Simulation summary

Sn3SiGe4 [P-43m], Sb substituting for Sn, 1 in 12; GGA-PBE (remark: doubtful); near-Fermi-level density of states (DOS, window half-width ≈ 0.4 eV) 0.139 states/eV per atom
Cu3S4 [Fd-3m]; GGA-PBEsol; near-Fermi-level density of states (DOS, window half-width ≈ 0.4 eV) 0.774 states/eV per atom
NiFe [R-3m], neutral Ni vacancy, 32-atom cell; GGA-PBE; near-Fermi-level density of states (DOS, window half-width ≈ 0.4 eV) 1.098 states/eV per atom; spin polarization ratio near the Fermi energy -51.99 %; net spin magnetization integrated over the cell 50.63 Bohr magnetons; largest single-site spin moment (m_max) 2.592 Bohr magnetons
Ti2CuAl [P4/mmm], neutral B interstitial, 32-atom cell; r²SCAN; near-Fermi-level density of states (DOS, window half-width ≈ 0.4 eV) 0.617 states/eV per atom; spin polarization ratio near the Fermi energy 6.53 %; net spin magnetization integrated over the cell 11.42 Bohr magnetons; largest single-site spin moment (m_max) 0.619 Bohr magnetons